{"compound": "4H-silicon carbide", "system": "Si-site W (WSi), 4H, Si(k) site, q = +1, S = 1/2, approx. Cs symmetry", "method": "r²SCAN on HSE06 geometries", "spin population summed over all C atoms [electrons]": 0.14, "spin population summed over all Si atoms [electrons]": 0.17, "spin population summed over all W atoms [electrons]": 0.68}